First-principles data

1. La2SbI2 [R-3m]: rev-vdW-DF2 volume per atom 38.7 Å³ per atom
2. Ra2ZnP2 [Ibam]: HSE06 hybrid DFT theoretical Eg^dir 1.45 eV
3. CsZrRh5As2 [P4/mmm]: DFT (PBE) magnetic moment 0.00 μB per atom
4. RbLuSe2 [P6_3/mmc]: HSE06 hybrid DFT theoretical band gap Eg 2.83 eV
5. Ag3Pd/Pd(111) surface at 10000 Pa and 180 °C: RPBE (remark: counted from water less hydrogen) energy of oxygen in the adsorbed state 2.13 eV
6. Tb2Al3C3H2 [P63/mmc]: r²SCAN, with faces that a learned potential relaxed and DFT didn't formation energy of a 5 nm nanoparticle from MLIP-relaxed slabs (no DFT relaxation) -0.356 eV/atom
7. OV⁰ in 3C-SiC with cap Ge and side C at (−2, −2, 0)% strain: VASP (PBE) axial zero-field splitting (ZFS) constant D 1748 MHz, transverse ZFS E 532 MHz, Fermi contact interaction for carbon-13 at C1 46.6 MHz, anisotropic component b of the hyperfine interaction with ¹³C at C1 29.3 MHz
8. LiYGa4 [P-6m2]: DFT (PBE) mass per unit volume 5.51 g/cm3, ΔE vs. competing phases -37 meV/atom, E_coh 3.22 eV/atom, electronic density of states at the Fermi level N(EF) 0.09 per eV per atom
9. Hg3O2F2 [I213]: r²SCAN+rVV10 formation energy per atom -0.90 eV/atom
10. KW4P5 [P6_3/mmc], non-spin-polarized: DFT (PBE) volume per atom 16.6 Å³ per atom
11. four-coordinate vacancy with La and Sr neighbors in HfO2 (Δμ(O) = −1 eV): VASP (HSE06 single points, Freysoldt) (remark: Fermi level 2 eV below the conduction edge) energy of formation 3.36 eV
12. InPO4 [I41/amd]: r2SCAN meta-GGA magnetic moment 0.00 μB per atom
13. TaMoS4 [Pmma]: r2SCAN meta-GGA volume per atom 19.6 Å³ per atom
14. BaRh2B2(110) surface [Fddd]: r2SCAN meta-GGA specific surface energy 1.04 J/m^2
15. delafossite AgGaO2 [R-3m]: HSE06 hybrid DFT theoretical band gap Eg 2.05 eV; vs measured: band gap = 2.4 eV (α)
16. BaNi2Zn [R-3m]: r2SCAN meta-GGA formation energy per atom -0.14 eV/atom